First-principles data

triclinic C14H16CdN10O8 (P-1, #2)
functional: r2SCAN + SOC
r2SCAN gap with the coupling: 3.27 eV

orthorhombic ScSeI (Pmmn, #59)
functional: r2SCAN + SOC
r2SCAN gap with the coupling: 1.52 eV

Sn3PoS8 (R-3m)
functional: r2SCAN + SOC
r2SCAN gap with the coupling: 0.97 eV

monoclinic CeCsS2F (P2_1/m, #11)
functional: r2SCAN + SOC
r2SCAN gap with the coupling: 1.38 eV

monoclinic HgRbIF2 (P2_1/m, #11)
functional: r2SCAN + SOC
r2SCAN gap with the coupling: 2.30 eV

monoclinic RbCsCO3 (C2/c, #15)
functional: r2SCAN + SOC
r2SCAN gap with the coupling: 4.42 eV

monoclinic SnRb2AsH (P2_1/m, #11)
functional: r2SCAN + SOC
r2SCAN gap with the coupling: 0.82 eV

monoclinic Sr2LiSiO4F (P2_1/m, #11)
functional: r2SCAN + SOC
r2SCAN gap with the coupling: 5.79 eV

cubic Rb2SiCl6 (Fm-3m, #225)
functional: r2SCAN + SOC
r2SCAN gap with the coupling: 3.55 eV

monoclinic C7H20Cl3CoN4O5 (Pc, #7)
functional: r2SCAN + SOC
r2SCAN gap with the coupling: 2.44 eV

monoclinic C8H8BF2LiN2O4 (P2_1/m, #11)
functional: r2SCAN + SOC
r2SCAN gap with the coupling: 4.22 eV

cubic FeMoGe (F-43m, #216)
functional: r2SCAN + SOC
r2SCAN gap with the coupling: 0.00 eV